## hexagonal CrAs₂ (No. 194)
hybrid DFT (HSE06) results
energy of formation: 0.31 eV/atom

## orthorhombic VMo₃B₄ (No. 36), ordering with Cmc21 symmetry, 50% of pairs unlike
hybrid DFT (HSE06) results
remark: doubtful: it includes the strain energy of another functional's geometry
energy of formation: -0.63 eV/atom

## cubic TiNbCo₄ (No. 216)
DFT (PBEsol) results
energy of formation: -0.27 eV/atom

## tetragonal Fe₆CoSi₇ (No. 123)
DFT (r2SCAN) results
remark: doubtful: it includes the strain energy of another functional's geometry
energy of formation: -0.28 eV/atom

## rhombohedral Ag₃In₂Sn₃ (No. 166)
DFT (PBEsol) results
energy of formation: 0.05 eV/atom

## hexagonal AuZnAs (No. 186)
RPA@r²SCAN results
remark: doubtful: it includes the strain energy of another functional's geometry
energy of formation: -0.06 eV/atom

## trigonal In₂AlN₂Sb (No. 164)
SCAN results
remark: doubtful: it includes the strain energy of another functional's geometry
energy of formation: -0.19 eV/atom

## monoclinic AgCo₂Cu₂Al₅ (No. 12)
MACE-MPA-0 (machine-learned potential) results
energy of formation: -0.29 eV/atom

## orthorhombic ordered InAs₀.₂Sb₀.₈ (No. 65)
MS-PBEl results
remark: doubtful: it includes the strain energy of another functional's geometry
energy of formation: 0.10 eV/atom

## rhombohedral ordered LuMo₀.₅W₀.₅N₃ (No. 146)
DFT (LDA) results
remark: doubtful: it includes the strain energy of another functional's geometry
energy of formation: -1.22 eV/atom

## trigonal Pt₂PdMn₃ (No. 156)
r²SCAN+rVV10 results
remark: not the ground state; doubtful: it includes the strain energy of another functional's geometry
energy of formation: -0.25 eV/atom

## C10H7N3 (P-1)
DFT (LDA) results
remark: doubtful: it includes the strain energy of another functional's geometry
energy of formation: -0.03 eV/atom

## tetragonal MoPdNi₂Ge₂ (No. 99)
rMS-RPBEl results
remark: doubtful: it includes the strain energy of another functional's geometry
energy of formation: -0.29 eV/atom

## monoclinic Rh₂NiCu₅ (No. 12)
DFT (r2SCAN) results
remark: doubtful: it includes the strain energy of another functional's geometry
energy of formation: 0.10 eV/atom

## Ta2TiGe3C6 (P3m1)
MACE-MPA-0 (machine-learned potential) results
energy of formation: 0.17 eV/atom

## C24H14N2O2Te2 (P21/c)
revTPSS results
remark: doubtful: it includes the strain energy of another functional's geometry
energy of formation: 0.01 eV/atom

## Au5Sn (R32)
PET-OMat-S (machine-learned potential) results
energy of formation: -0.06 eV/atom
experimental value: formation enthalpy = -34.8 kJ/mol (ζ′, hcp)

## tetragonal HfZrCN (No. 99)
SCAN results
energy of formation: -1.58 eV/atom

## rhombohedral Zr₂WTi₂C₅ (No. 160), ordering with R3m symmetry, 12% of pairs unlike
PET-MAD-S 1.6 (machine-learned potential) results
energy of formation: -0.81 eV/atom

## monoclinic Pb₇STe₆ (No. 12)
AM05 results
remark: doubtful: it includes the strain energy of another functional's geometry
energy of formation: -0.38 eV/atom

## orthorhombic CH₃GeNO (No. 62)
rVV10 results
energy of formation: -0.23 eV/atom

## TaCo (Cmcm)
DFT (PBEsol) results
energy of formation: -0.26 eV/atom

## tetragonal YSc₂InP (No. 123)
mBEEF results
energy of formation: -0.85 eV/atom

## tetragonal Mg₂AuAlTe₄ (No. 121)
rSCAN results
remark: doubtful: it includes the strain energy of another functional's geometry
energy of formation: -0.69 eV/atom

## tetragonal CsSnTe₂ (No. 140)
vdW-DF-cx results
energy of formation: -0.70 eV/atom

## trigonal ordered Sc₀.₅Ga₀.₅Y₃N₄ (No. 156)
DFT (LDA) results
energy of formation: -1.71 eV/atom

## hexagonal YCo₂In (No. 194)
DFT (PBEsol) results
energy of formation: -0.07 eV/atom

## tetragonal BaLuTe₂Br (No. 123)
DFT (r2SCAN) results
energy of formation: -1.84 eV/atom

## tetragonal InGaAlP₃ (No. 107)
r²SCAN-L results
energy of formation: -0.17 eV/atom

## cubic LiSrHfNbO₆ (No. 216)
MACE-MPA-0+D3(BJ) (machine-learned potential) results
energy of formation: -3.05 eV/atom

## PSb2Te4 (R-3m)
r²SCAN+rVV10 results
energy of formation: 0.06 eV/atom

## rhombohedral BiInSe₃ (No. 160)
r²SCAN+D4 results
energy of formation: -0.55 eV/atom